AlNbO4 in Pnc2, -2.25% biaxial strain in the (100) plane by r²SCAN => lowest optical phonon at the zone centre (negative if imaginary) 150.2 cm⁻¹
FeNaCs2F6 in Fm-3m, No. 225 by GGA-PBEsol => lowest optical phonon at the zone centre (negative if imaginary) 76.61 cm⁻¹
GaAs, (001) biaxial strain, ε_∥ = +3%, ε_⊥ = 0 by GFN1-xTB (tight binding) => lowest optical phonon at the zone centre (negative if imaginary) 189.8 cm⁻¹
γ-ZrH in P4_2/mmc, No. 131, pressure: 12 GPa by LDA => lowest optical phonon at the zone centre (negative if imaginary) 150.7 cm⁻¹
spinel In2CdO4 by GGA-PBEsol => lowest optical phonon at the zone centre (negative if imaginary) 81.41 cm⁻¹, birefringence (extraordinary less ordinary index) 0.000
L10 FeNi by GGA-PBE => lowest optical phonon at the zone centre (negative if imaginary) 201.1 cm⁻¹
PtRbCsCl6 in F-43m, No. 216 by PET-MAD-S 1.6 (machine-learned potential) => lowest optical phonon at the zone centre (negative if imaginary) 61.52 cm⁻¹
trigonal Te in P3121, +4.5% shear strain between [1-100] and [0001] by PBE+D3(BJ) => lowest optical phonon at the zone centre (negative if imaginary) 78.96 cm⁻¹
LiNa2SbO4 in P-6m2, No. 187, biaxial ε_∥ = -0.5%, (0001) plane by GGA-PBEsol => lowest optical phonon at the zone centre (negative if imaginary) 104.4 cm⁻¹
AuAgSe in Cmcm, No. 63 by optB88-vdW (remark: doubtful: it relaxed to a cell whose proportions differ from the given one's by over 8%) => lowest optical phonon at the zone centre (negative if imaginary) 35.76 cm⁻¹
ZrBa2GeO6 in Fm-3m, No. 225 by GGA-PBEsol => lowest optical phonon at the zone centre (negative if imaginary) 127.0 cm⁻¹, mean electronic relative permittivity 4.853, long-wavelength refractive index (mean over directions) 2.203, birefringence (extraordinary less ordinary index) 0.000
B1 LiCl, biaxial ε_∥ = +2%, (001) plane by PBE+D3(BJ) => lowest optical phonon at the zone centre (negative if imaginary) 174.4 cm⁻¹
NiIr2TiSi4 in Pm, No. 6 by PET-OMat-S (machine-learned potential) => lowest optical phonon at the zone centre (negative if imaginary) 81.29 cm⁻¹
V3HfO8 in Cmmm, No. 65 by PET-OMat-S (machine-learned potential) => lowest optical phonon at the zone centre (negative if imaginary) 82.09 cm⁻¹
Zr4HfO10 in I4/m, No. 87, (100) biaxial strain, ε_∥ = +1.5%, ε_⊥ = 0 by GGA-PBE => lowest optical phonon at the zone centre (negative if imaginary) 60.87 cm⁻¹
TiSiO4 in I-4, No. 82 by GGA-PBEsol => lowest optical phonon at the zone centre (negative if imaginary) 22.09 cm⁻¹, mean electronic relative permittivity 2.598, long-wavelength refractive index (mean over directions) 1.612, birefringence (extraordinary less ordinary index) 0.000
Ga2Au in Fm-3m, No. 225 by GGA-PBE => lowest optical phonon at the zone centre (negative if imaginary) 132.1 cm⁻¹
chalcopyrite BeGeP2, uniaxially strained by +3% along [001], zero transverse strain by PET-OMat-S (machine-learned potential) => lowest optical phonon at the zone centre (negative if imaginary) 139.0 cm⁻¹
BiSbSe2 in P3m1, No. 156 by PET-OMat-S+D3(BJ) (machine-learned potential) => lowest optical phonon at the zone centre (negative if imaginary) 18.36 cm⁻¹
akimotoite (MgSiO3) in R-3, No. 148, +1% [0001] uniaxial strain by r²SCAN+rVV10 => lowest optical phonon at the zone centre (negative if imaginary) 286.3 cm⁻¹
MoTa in Pm-3m, No. 221, biaxial ε_∥ = +1.5%, (111) plane by vdW-DF-cx => lowest optical phonon at the zone centre (negative if imaginary) 222.2 cm⁻¹
ZrHfN2 in P4/mmm, No. 123, uniaxially strained by +2% along [100], zero transverse strain by SevenNet-0 (machine-learned potential) => lowest optical phonon at the zone centre (negative if imaginary) 28.07 cm⁻¹
Zn2HgCdS4 in P3m1, No. 156, biaxial ε_∥ = -2%, (0001) plane by GGA-PBE => lowest optical phonon at the zone centre (negative if imaginary) 26.31 cm⁻¹
ZnHg3Te4 in P-4m2, No. 115, biaxial ε_∥ = -1.2%, (001) plane by LDA => lowest optical phonon at the zone centre (negative if imaginary) 20.23 cm⁻¹
AlGa2InO6 in Cm, No. 8 by SevenNet-l3i5 (machine-learned potential) => lowest optical phonon at the zone centre (negative if imaginary) 99.02 cm⁻¹
ZrO2 in P4_2/nmc, No. 137, -2.25% [110] uniaxial strain by GGA-PBEsol => lowest optical phonon at the zone centre (negative if imaginary) 127.0 cm⁻¹, mean electronic relative permittivity 5.588, long-wavelength refractive index (mean over directions) 2.364 [experiment: ZrO2 (tetragonal, P42/nmc): refractive index = 2.05 (film, visible region, approximate); unstrained ZrO2 (tetragonal, P42/nmc): electronic permittivity = 4.9 (orientation average)]
TiSnPb2O6 in R3m, No. 160 by MACE-MPA-0 (machine-learned potential) => lowest optical phonon at the zone centre (negative if imaginary) -99.09 cm⁻¹
AlGaCo2 in P4/mmm, No. 123 by GGA-PBEsol => lowest optical phonon at the zone centre (negative if imaginary) 195.2 cm⁻¹
1T-HfSe2 in P-3m1, No. 164, (0001) biaxial strain, ε_∥ = +1%, ε_⊥ = 0 by vdW-DF2 => lowest optical phonon at the zone centre (negative if imaginary) 63.18 cm⁻¹
vacancy-ordered double perovskite SnCs2Cl6 in Fm-3m, No. 225 by PET-OMat-S (machine-learned potential) => lowest optical phonon at the zone centre (negative if imaginary) 37.29 cm⁻¹
Zr3Ta5C8 in R-3m by MACE-MPA-0 (machine-learned potential) => lowest optical phonon at the zone centre (negative if imaginary) 62.14 cm⁻¹
K2ClBr in C2/m, No. 12, under +2.25% shear between [100] and [010] by GGA-PBEsol => lowest optical phonon at the zone centre (negative if imaginary) 59.23 cm⁻¹, mean electronic relative permittivity 2.506, long-wavelength refractive index (mean over directions) 1.583